Computed values

crystal, symmetry, case, functional, a [Å], unit cell dimension c [Å], density [g/cc], mean nearest-neighbour (NN) spacing [Å], shortest bond length from Ge to its first coordination sphere [Å], maximum first-shell Ge–neighbour separation r_max [Å]
SnSiGe2, P3m1, at 3 GPa, DFT (r2SCAN), 4.050, 6.737, 5.069, 2.465, 2.433, 2.544